Computed values

aqueous half-reaction [TiF(H₂O)₅]³⁺ + e⁻ → [TiF(H₂O)₅]²⁺
functional: LC-ωPBE-D3(BJ)/SMD//B3LYP-D4 with no outer waters and a literature proton hydration energy
remark: the same calculation in ωB97M-V/SMD missed its lab check; the method's mean absolute error on like measurements is 0.44 V
standard reduction potential vs SHE: 1.97 V

cathodic half-reaction [TiF(OH)₄(H₂O)]⁻ + H⁺ + e⁻ → [TiF(OH)₃(H₂O)₂]⁻ in aqueous medium
functional: ωB97M-V/SMD//B3LYP-D4 with 12 explicit outer waters
remark: the method's mean absolute error on like measurements is 0.19 V
standard reduction potential vs SHE: -0.31 V

the aqueous half-reaction [PtCl2(OH)4]²⁻ + 2 H⁺ + 2 e⁻ ⇌ [PtCl2(OH)2]²⁻ + 2 H2O
functional: ωB97M-V/SMD//B3LYP-D4 with no outer waters
remark: this method missed its lab check; the method's mean absolute error on like measurements is 0.49 V
standard reduction potential vs SHE: 1.07 V

the aqueous half-reaction [Sn(C2O4)(OH)3(H2O)]⁻ + 2 H⁺ + 2 e⁻ ⇌ [Sn(C2O4)(OH)]⁻ + 3 H2O, ligand, in any protonation state: oxalate
functional: DLPNO-CCSD(T)/CBS//B3LYP-D4 plus ωB97M-V/SMD solvation with no outer waters
remark: the same calculation in ωB97M-V/SMD missed its lab check; the method's mean absolute error on like measurements is 0.29 V
standard reduction potential vs SHE: 0.27 V